Simulation summary

At the DFT (PBEsol) level, Pd2Ca2TeSeO12 in C2 shows an E_form of -1.36 eV/atom.

At the HSE06 hybrid DFT level, SrTi3O7 in P21/m shows a theoretical VBM–CBM gap of 4.00 eV.